Simulation summary

BaGaBi2 (P4/mmm)
functional: r2SCAN+rVV10
occupation n_5p per Ba atom: 5.9
occupied Ba 5p band centre relative to E$_{F}$: -13.62 eV
occupation n_4s per Ga atom: 1.8
occupied Ga 4s band centre relative to E$_{F}$: -5.42 eV
occupation n_4p per Ga atom: 1.7
occupation n_6s per Bi atom: 1.8

Ca$_{3}$YZr$_{2}$N$_{6}$ (C2/m)
functional: r2SCAN meta-GGA
occupation n_4d per Y atom: 1.5
occupied Y 4d band centre relative to E$_{F}$: -1.77 eV
occupation n_4d per Zr atom: 2.1
occupied Zr 4d band centre relative to E$_{F}$: -2.08 eV
occupation n_2p per N atom: 4.4
occupied N 2p band centre relative to E$_{F}$: -1.44 eV

TaNi$_{2}$Pt (I-4m2)
functional: r2SCAN meta-GGA
occupation n_5d per Ta atom: 4.0
occupied Ta 5d band centre relative to E$_{F}$: -3.51 eV
occupation n_3d per Ni atom: 8.8
occupied Ni 3d band centre relative to E$_{F}$: -1.97 eV
occupation n_5d per Pt atom: 8.9
occupied Pt 5d band centre relative to E$_{F}$: -4.46 eV

TlCuTe (P-6m2)
functional: r2SCAN+rVV10
occupation n_6s per Tl atom: 1.9
occupied Tl 6s band centre relative to E$_{F}$: -5.34 eV
occupation n_6p per Tl atom: 1.2
occupation n_3d per Cu atom: 9.8
occupied Cu 3d band centre relative to E$_{F}$: -2.57 eV
occupation n_5s per Te atom: 1.7